Calculated properties

rVV10 predicts that monoclinic MnAsS4 (space group #12) has a bulk modulus of 42 GPa.
GGA-PBEsol predicts that germanium at the antimony position (Ge_{Sb}) in monoclinic ordered AlAs0.5Sb0.5 (space group #12) (substitution level 1/18) has a density of states within about 0.4 eV of the Fermi level of 0.375 states/eV per atom.
r2SCAN meta-GGA gives ruthenium at the aluminum position (Ru_{Al}) in cubic aluminum nitride (space group #216) (doped with 12.5% ruthenium) (remark: doubtful: the run may have ended in a false, metastable or unconverged electronic or spin state) a net spin moment of the cell of 1 μB and a largest spin moment on one atom of 0.565 μB.
DFT-LDA gives the (10-10) facet of hexagonal Zr3Pt2AuAl3 (space group #189) (17.7 Å thick film) (remark: doubtful: it includes the strain energy of another functional's geometry) a surface energy of 2.4 J/m2.
DFT-LDA predicts that a sheet of MnC2O6 (space group R-3) (4 layers) has a net magnetic moment of 0.3 μB/atom.
HSE06 hybrid DFT gives a neutral lanthanum vacancy (V_{La}) (next to 1 La, 12 Pt and 3 Zn) in monoclinic La3Pt8Zn (space group #8) (36-site supercell, all Δμ = 0 relative to the elemental phases) (remark: doubtful: it includes the strain energy of another functional's geometry) a formation energy of 2.5 eV.
MN15 gives CuAgZnZrSe4 (space group C2) an onset of strong absorption (10 per μm) of 4.196 eV, a reflectance at 589 nm of 20.75 %, a refractive index at 589 nm of 2.674, an extinction coefficient at 589 nm of 0.000, a refractive index at 193 nm of 2.246 and an extinction coefficient at 193 nm of 1.933.
PBEsol+SOC gives the (100) facet of tetragonal FeIrPt6 (space group #139) (3.9 Å thick film) a density of states within about 0.2 eV of the Fermi level of 1.479 states/eV per atom, a largest spin moment on one atom of 3.073 μB and a largest orbital moment on one atom, in size of 0.075 μB.